| Formula | Space group | Method | Calculated energy gap between occupied and unoccupied states [eV] |
|---|---|---|---|
| Hg4Zn2Se3Te3 | Pm | SCAN+rVV10 | 0.000 |